First-principles data

r2SCAN+rVV10 run on amorphous SiO2 with 4.1 OH per nm², band of the bend of CH bonded to two C and Ru (the 4th highest in wavenumber of 4 such; 6 modes per cell) at the reacting site before the step O-H* + O-Ru(C5H5)* → (O)2Ru* + CpH (earlier: RuCp2 binds at O-H and loses Cp as CpH), 1.5 nm² cell (remark: such values missed their lab check in r2SCAN+rVV10; one small patch, and a learned potential made the glass) finished: harmonic wavenumber (intensity-weighted mean) = 848 cm-1, harmonic wavenumber with D in place of H = 662 cm-1